[r2SCAN] hexagonal molybdenum phosphide (P-6m2), C interstitial (C_{i}), lowest-energy site, C coordinated by 3 Mo and 6 P, C from CH4 with H2 as by-product (remark: not checked against measurements): solution energy without ZPE correction = 5.27 eV, zero-point-corrected energy of solution ΔE_sol = 4.70 eV
[r2SCAN] interstitial H in amorphous In-Ga-Mg oxide (In:Ga:Mg = 1:1:1), charge +1, as a hydroxyl whose O is bonded to Mg at 1.99 Å, In at 2.17 Å, In at 2.19 Å, with the next O 1.72 Å from H (remark: a learned potential made the glass; this method's wavenumbers just missed their lab check): harmonic O-H stretching frequency = 3143 1/cm, bond length d(O-H) = 0.994 Å, Bader charge of H = 0.62 e
[rev-vdW-DF2] step CHCHCHCC* → CHCHCH* + C2* on the (001) surface of η2-CuAl (b < c < a) with Al/Cu termination (remark: not checked against measurements; the surface itself rearranges): reaction energy at infinite separation of the adsorbed species = 0.33 eV
[DD-PBE0 on HSE06 geometries] monoclinic hafnium dioxide, Lu–Ta complex (Lu_{Hf}–Ta_{Hf}), charge -1, spin 1/2, about C1 symmetry, nucleus: Ta with 7 O at 2.00 to 2.24 Å, part of the defect and with the most spin (remark: transition-metal guests' couplings missed their lab check; the orbital term is left out, and may be large; the isotropic part lacks core polarization): dipolar hyperfine coupling constant of ¹⁸¹Ta (T in A∥ = a_iso + 2T) = -70.4 MHz
[HSE06+D3(BJ)] interstitial hydrogen close to the interface of a-Al2O3 on 1L MoS2, 0.4 Å into the monolayer MoS2 from interface 2, bonded to 1 S at charge +1, bonded to 1 S at charge -1 (remark: one site in one model): total spin magnetization in charge state -1 = 0.00 Bohr magnetons, nearest-neighbour distance of the H atom (H–S), q = -1 = 1.390 Å, Q(H) from IAO analysis, charge state -1 = 0.03 e
[r2SCAN] monoclinic zirconium oxide, Ca–vacancy complex (Ca_{Zr}–V_{O}), lowest-energy structure taken separately for each charge (remark: not checked against measurements): (2−/−) thermodynamic transition level above the valence band edge = 4.10 eV, pressure coefficient of the (-1/-2) transition level relative to the valence band maximum = 9 meV/GPa, ∂(E_CBM − ε(-1/-2))/∂P = -8 meV/GPa
[harmonic transition-state theory on rev-vdW-DF2] Al(CH3)2Cl* + Ti(CH3)Cl3* → Al(CH3)2Cl2* + Ti(CH3)Cl2* step on the (110) surface of Al3Ti with Al termination (remark: this method missed its lab check on barriers; further bonds break past the saddle): log10 kb (s⁻¹ per site, unit coverages) at 300 °C = 7.7
[ωB97X-D3(BJ)] gas-phase abstraction step Al(CH3CH(CH3)O)(CH3)2 + O → Al(CH3CH(CH2)O)(CH3)2 + OH: Hirshfeld partial charge on the Al atom of the first product = 0.60 e, new O–H bond length in the second product = 0.98 Å, O–H Mayer bond order in the second product (new bond) = 0.99, Hirshfeld (stockholder) charge on the second product's O atom = -0.17 e
[PBEsol] non-centrosymmetric orthorhombic Pca21 ZrO2 with Se on 3.12% of the anion positions, 0 GPa, relaxed Zr32O62Se2 supercell, single domain, 1-axis on the long axis, 3-axis on the polarization vector as defined from cubic fluorite (remark: not checked against measurements): d33 = -3.5 pm/V, d31 = 1.1 pm/V, d32 = -7.3 pm/V, d15 = -3.1 pm/V, d24 = 13.9 pm/V, piezoelectric strain coefficient d33,f of a laterally clamped film, along c = -5.80 pm/V
[PBEsol ΔSCF on r2SCAN geometries] amorphous ZrO2 between Pt(111) electrodes, mean line of the regular O atoms 3 to 5.5 Å from the metal in the amorphous ZrO2 in a stack (remark: one small model of the interface; the oxide's binding energies are probably too high): O 1s BE (vs. EF, calibrated to one measured line) = 529.35 eV
[r2SCAN with half a core hole] amorphous Ga-Zn oxide (Ga:Zn = 2:1), O atom (of a hydroxyl; neighbours Zn at 2.03 Å (which has 4 O), Ga at 2.09 Å (5 O), Zn at 2.09 Å (4 O); H at 0.973 Å; 0.97 Å from the defect) at interstitial H (charge +1; as a hydroxyl; nearest metals Ga at 2.3 Å, Zn at 2.5 Å, Zn at 2.5 Å, Ga at 2.9 Å and Ga at 3.1 Å), 1 eV broadening, energy scale calibrated to ZnO's measured peak (remark: not checked against measurements; a learned potential made the glass): σ_peak (O K-edge absorption, 1st of 4 peaks) = 1.32 Mb, σ_peak (O K-edge, 2nd of 4 peaks) = 1.19 Mb, O K-edge XANES intensity at the top of peak 3 of 4 (as a cross section) = 0.61 Mb, maximum cross-section of the 4th of 4 peaks in the O K-edge absorption spectrum = 0.58 Mb
[HSE06 ΔSCF on r2SCAN+rVV10 geometries] am-SiO2 with a surface F concentration of 4.1 at./nm², Cl atom (bonded to Zr; one of 4 alike) of intact adsorbed ZrCl4, surface coverage 0.69 nm⁻² (remark: its lab check passed, but had no case like this; one small patch, and a learned potential made the glass; the surface is metastable, as it has a lower form): Cl 2p3/2 core-level binding energy (CLBE, from the surface's pre-adsorption vacuum level, aligned to one measured peak) = 205.24 eV
[rev-vdW-DF2] SiI3OCH3/HfSi(210) adsorption system (Si-terminated surface, crystal axes chosen so that b < c < a) (remark: this method missed its lab check on binding energies; an adsorbate has partly split; some starts fell apart, so it may be short-lived): harmonic Gibbs free energy of adsorption at 10 Pa and 200 °C = -1.36 eV, harmonic Gibbs free energy of adsorption at 10 Pa and 300 °C = -1.09 eV, harmonic Gibbs free energy of adsorption at 10 Pa and 400 °C = -0.84 eV
[a mean-field microkinetic model on rev-vdW-DF2 (worse than guessing on published processes)] Ir(hfac)(CO)2/N2H4 thermal ALD process for Ir on Ir(100), doses: 10 Pa for 2 s then 100 Pa for 10 s, with 5 s purges, hfac: hexafluoroacetylacetonate (remark: this model missed its lab check; the model has no sink for the precursor's carbon, so any that stays limits growth; no sign that the precursor is stable; rests on which adsorbates are assumed to crowd each other; the precursor may go on decomposing, so the real window may end far lower; the film may be impure): upper edge of the ALD window within the scanned range of 50 to 400 °C = 400 °C
[ωB97X-D3(BJ)] gas-phase reaction Mo(cyclo[CH2CHCHCHCHCHCH])(CO)2 + Si(OH)(OSiH3)3 → MoH(OSi(OSiH3)3)(cyclo[CH2CHCHCHCHCHCH])(CO)2, second reactant: a molecular model of a lone silanol; surface modeled: silica: Mo Hirshfeld charge (first reactant) = 0.37 e, r(H-O) for the reacting bond of reactant 2 = 0.96 Å, MBO of the reacting H–O bond in reactant 2 = 0.93
[HSE06] cubic diamond (carbon), Sn–vacancy pair (Sn_{C}–V_{C}), charge +1, spin 1/2, about C2h symmetry, nucleus: C with 4 C at 1.51 to 1.56 Å, 1.51 Å from the atom with the most spin, mean of 4 alike: isotropic HFCC for ¹³C = -9.05 MHz, ¹³C anisotropic hyperfine parameter b (A∥ = a + 2b) = 1.51 MHz, net spin within the atom's Voronoi cell = 0.003 electrons, site-projected net spin of s character (PAW sphere) = -0.001 electrons
[r2SCAN] amorphous In-Ga-Zn-O (In:Ga:Zn = 3:1:1), In atom (bonded to 5 O; 3.99 Å from the defect) at an O vacancy holding one H (charge -1; as H on metal; the missing O was bonded to 2 In and 2 Zn; nearest metals Zn at 1.7 Å, In at 1.9 Å, Zn at 2.2 Å, In at 2.4 Å and Zn at 3.3 Å) (remark: such values missed their lab check, which had only other elements; a learned potential made the glass; it may ionize in a larger cell; metals trap two of the electrons, and in HSE06 such forms are almost never as stable as charge +1): ¹¹⁵In NMR quadrupolar coupling parameter C_Q = 188 MHz, quadrupolar asymmetry parameter ηQ = 0.37
[HSE06 on r2SCAN+rVV10 geometries] (Bi, Na) co-doped SrHfO3 perovskite (1 Bi and 1 Na on Sr sites per 8 f.u.), minimum-energy configuration among those examined, symmetry P1, at zero applied stress (remark: not checked against measurements; functionals give different space groups): calculated VBM–CBM gap = 5.38 eV
[r2SCAN] Al substituting for Mo at the coincidence interface of tetragonal MoSi2(110) with Ti-terminated TiN(111), A = 0.71 nm² per solute, coincidence lattice of 4:9 surface meshes, azimuthal rotation 0.1°, TiN strained by 0.9% and 0.6% (remark: not checked against measurements; an idealized interface, with no sites tried inside the TiN): energy of the solute at its most stable segregation site minus that on a substitutional site in bulk MoSi2 = -2.09 eV
[r2SCAN+rVV10] single O atom on free-standing monolayer 1H-MoS2 with two S vacancies, one per face, as close together as possible, atom at the site where it lands: distance along the surface normal from the sheet mid-plane = 1.15 Å, Bader charge on O = -1.05 e, PAW-sphere magnetic moment of O = 0.00 Bohr magnetons, minimum O(guest)–Mo(sheet) distance = 2.05 Å, maximum displacement of the membrane atoms = 0.05 Å, total spin moment Ms = 0.00 Bohr magnetons
[r2SCAN+rVV10] a shorted capacitor of wurtzite Ga0.67Sc0.33N (0001) between Ti-ended TiB2(0001) electrodes, 8 cation planes thick, ordered alloy with zigzag chains of the rarer cation, AlB2-type TiB2 strained to fit the film, single domain, at the interface that the polarization points toward (remark: not checked against measurements; the electrode is strained by up to 5.3%; an interface reacted; the film reconstructed here): area-normalised count of contacts from film scandium to electrode titanium = 10.6 per nm², minimum Sc(film)–Ti(electrode) interatomic distance d_min = 2.98 Å, mean contact distance between the film's scandium and the electrode's titanium atoms = 2.99 Å
[DD-RSH-CAM] cubic ordered Mg0.125Zn0.875Se (F-43m), Rh substitutional on Mg (Rh_{Mg}), chemically ordered alloy: nearest-neighbor Rh-Se distance (charge state +1) = 2.41 Å, off-centre displacement of the Rh atom at charge +1 = 0.04 Å, nearest-neighbor Rh-Se distance (charge state 0) = 2.49 Å, off-centre displacement of the Rh atom at charge 0 = 0.01 Å, nearest-neighbor Rh-Se distance (charge state -1) = 2.51 Å, off-centre displacement of the Rh atom at charge -1 = 0.24 Å
[r2SCAN+rVV10 with HSE06 band edges] tetragonal ordered Mg0.5Zn0.5Se (P-4m2), Sn substitutional on Zn (Sn_{Zn}), chemically ordered alloy (remark: the host's gap may be too narrow): (+/2+) thermodynamic transition level above the valence band edge = 1.20 eV, (+/2+) thermodynamic transition level below the conduction band edge = 1.75 eV, (0/+) thermodynamic transition level above the valence band edge = 1.59 eV, (0/+) thermodynamic transition level below the conduction band edge = 1.35 eV
[PBE0-D3(BJ)//ωB97X-D3(BJ)] gas-phase ligand exchange Hf(N(CH3)2)4 + AlH(CH3)2 → HfH(N(CH3)2)3 + Al(N(CH3)2)(CH3)2 (remark: not checked against measurements): molar reaction enthalpy ΔrH at T = 298 K = -0.2 kJ mol⁻¹
[HSE06 on r2SCAN geometries] amorphous In-Ga-Zn oxide (In:Ga:Zn = 1:2:1), O atom (bonded to 3 In and 1 Zn; 3.30 Å from the defect) at an O vacancy with one H 2.3 Å away (charge -1; as H on metal; the missing O was bonded to 1 In, 2 Ga and 1 Zn; the metals nearest to the vacant site are Ga at 1.6 Å, In at 1.7 Å, Ga at 2.5 Å, Zn at 2.6 Å and In at 3.7 Å) (remark: such values missed their lab check; a learned potential made the glass; metals trap two of the electrons, and in HSE06 such forms are almost never as stable as charge +1): ¹⁷O quadrupolar coupling constant C_Q = -3.55 MHz
[PBE0-D3(BJ)/SMD//B3LYP-D4] aqueous cleavage of the Sn-O bond of Sn(CH3)2(OH)-OSn(OH)2CH3 (a cluster model of a tin-oxo resist) by H2O2 (keeping its O-O bond), plus 3 explicit H2O, etchant conc. 1 M, route beginning with attachment of the incoming group to the metal (remark: this method missed its lab check; includes the metal's uptake of water; the metal may hold too few waters; forms with a further bridge, which can be much lower, were left out): G_rel of the reactant complex (RC) at 25 °C, with the infinitely separated reactants set to zero = -2.5 kJ mol⁻¹, Gibbs free energy of the first transition state (Sn-O bond formation and H transfer) relative to the separated reactants at 25 °C = 17.4 kJ mol⁻¹, ΔG(INT) relative to isolated reactants (bond unbroken, new metal-bound group other than H₂O, T = 25 °C) = -3.6 kJ mol⁻¹, ΔGPC relative to isolated reactants (T = 25 °C) = 2.0 kJ mol⁻¹
[r2SCAN+rVV10] (01-12) surface of α-AlF3 at its hexacoordinate site, ligand transfer F* + SiBr4 → Br* + SiFBr3, which hands Br to a top Al atom (originally bonded to 6 F), in-plane supercell area: 1.92 nm2 (remark: this method missed its lab check on barriers; the saddle may be that of another motion): forward activation barrier from an intermediate state = 0.32 eV, transition-state energy vs. reactants at infinite separation = -0.43 eV, reverse activation energy from the adsorbed products = 0.38 eV
[r2SCAN-D4//ωB97X-D3(BJ)] the gas-phase dissociative ionization e⁻ + Se(NEtMe)2 → Se(NEtMe)⁺ + NEtMe + 2 e⁻ (remark: not checked against measurements): thermochemical reaction threshold ΔE(0 K) = 9.10 eV
[r2SCAN] amorphous In-Ga-Zn-O (In:Ga:Zn = 1:4:1), Ga atom (bonded to 4 O; 3.45 Å from the defect) at interstitial H (charge -1; as a hydroxyl; nearest metals Ga at 2.4 Å, Ga at 2.5 Å, In at 2.5 Å, Ga at 3.3 Å and Ga at 3.5 Å) (remark: not checked against measurements; a learned potential made the glass; the structure isn't a minimum in HSE06; metals trap two of the electrons, and in HSE06 such forms are almost never as stable as charge +1; includes a lasting rearrangement of the glass; without the cell's charged background, about 0.2 eV higher per unit of positive charge; with the core hole its sign may differ): initial-state ΔBE(Ga 1s) vs. the Ga mean in the defect-free film = -0.05 eV, ΔEB(Ga 1s, initial state) with respect to the same site in the defect-free cell = -0.06 eV
[r2SCAN+rVV10//rev-vdW-DF2] decomposition of surface-bound MoBr4 to surface-bound MoBr3 and Br on Mo(110) with 10.7 coadsorbed H atoms per nm², periodic surface cell of 1.12 square nanometres (remark: the same calculation in rev-vdW-DF2 missed its lab check on clean surfaces' barriers; any barrier to entering the layer is left out): apparent activation barrier, referenced to the gas-phase reactant = -4.41 eV
[r2SCAN ΔSCF] ZB indium(III) phosphide, Se–H complex (Se_{P}–H_{i}), charge 0, atom: In with 1 H at 1.90 Å, 3 P at 2.54 Å and 1 Se at 3.13 Å, 1.9 Å from the defect (remark: such values missed their lab check, which had only other elements; one k-point can split like atoms by about 0.3 eV): In 3d core-electron binding energy shift (ΔCEBE) relative to the pristine lattice = -0.30 eV, initial-state In 3d binding-energy shift with respect to the pristine crystal = -0.31 eV, core-hole screening component of the indium 3d XPS chemical shift vs. the defect-free crystal = 0.01 eV
[PBE0-D3(BJ)/SMD//B3LYP-D4] aqueous etch step in which water breaks the Ge-O bond of Ge(OH)3-OSiH3 (cluster model for SiGe oxide), microsolvated with 1 extra H2O, in neat H2O, associative (via adduct) (remark: this method missed its lab check): G_rel of the reactant complex (RC) at 25 °C, with the infinitely separated reactants set to zero = 12.3 kJ mol⁻¹, G(adduct intermediate) − G(separated reactants) at 25 °C = 33.6 kJ mol⁻¹, free energy at 25 °C of the transition state TS2 for Ge–O cleavage with 2-fold H transfer relative to the reactants at infinite separation = 76.6 kJ mol⁻¹, ΔGPC relative to isolated reactants (T = 25 °C) = 21.8 kJ mol⁻¹